Calculated properties

When tetrakis(dimethylamido)hafnium adsorbed on a full inhibitor layer of butylphosphonic acid (bound by BuPO3H2 → PC4H10O3* + ½ H2; 5.4 per nm²) on clean copper (111) surface (1.48 nm² of surface per supercell) is calculated with r2SCAN+rVV10, the shortest distance from the molecule's N to an inhibitor's H is 2.57 Å, the height of the precursor's Hf above the undisturbed layer's top heavy atom is 4.0 Å and the net Bader charge of the adsorbed molecule is 0.01 e.
We ran r2SCAN+rVV10 on bis(tert-butylimido)bis(dimethylamido)molybdenum adsorbed on a full inhibitor layer of acetic acid (bound by AcOH + OH* → C2H3O2* + H2O; 3.4 per nm²) on OH-terminated amorphous SiO2 (4.1 OH nm⁻²) (1.45 nm² of surface per supercell) (remark: one patch of a glass that a learned potential made; the slab has a lower form) and found that its shortest distance from the molecule's N to an inhibitor's H is 2.47 Å, its height of the precursor's Mo above the undisturbed layer's top heavy atom is 2.1 Å and its net Bader charge of the adsorbed molecule is 0.04 e.
When tetrakis(dimethylamido)hafnium adsorbed on a full inhibitor layer of butanethiol (bound by BuSH → C4H9S* + ½ H2; 5.6 per nm²), less one molecule per cell, on bare TiN(100) surface (1.78 nm² of surface per supercell) is calculated with r2SCAN+rVV10 (remark: its electronic state is in doubt; the reference layer relaxed to a lower form), the shortest distance from the molecule's N to an inhibitor's H is 2.58 Å, the height of the precursor's Hf above the undisturbed layer's top heavy atom is 3.2 Å and the net Bader charge of the adsorbed molecule is 0.02 e.
When (cyclopentadienyl)tris(dimethylamido)hafnium adsorbed on a full inhibitor layer of HCOOH (bound by HCOOH + OH* → CHO2* + H2O; 6.7 per nm²) on OH-terminated amorphous HfO2 (6.7 OH nm⁻²) (1.19 nm² of surface per supercell) is calculated with r2SCAN+rVV10 (remark: one patch of a glass that a learned potential made), the shortest distance from the molecule's N to an inhibitor's H is 2.29 Å, the height of the precursor's Hf above the undisturbed layer's top heavy atom is 2.6 Å and the net Bader charge of the adsorbed molecule is 0.06 e.
We ran r2SCAN+rVV10 on (cyclopentadienyl)tris(dimethylamido)hafnium adsorbed on a full inhibitor layer of benzotriazole (bound by benzotriazole → C6H5N3*; 2.0 per nm²) on clean tungsten (110) surface (1.48 nm² of surface per supercell) (remark: the adsorbed precursor has a lower state, perhaps behind a barrier) and found that its shortest distance from the molecule's N to an inhibitor's H is 2.35 Å, its height of the precursor's Hf above the undisturbed layer's top heavy atom is 2.0 Å and its net Bader charge of the adsorbed molecule is 0.02 e.
When bis(tert-butylimido)bis(dimethylamido)molybdenum adsorbed on a full inhibitor layer of aniline (bound by aniline → C6H6N* + ½ H2; 2.6 per nm²) on bare Mo(110) (1.54 nm² cell) is calculated with r2SCAN+rVV10, the shortest distance from the molecule's N to an inhibitor's H is 2.53 Å, the height of the precursor's Mo above the undisturbed layer's top heavy atom is 3.7 Å and the net Bader charge of the adsorbed molecule is 0.00 e.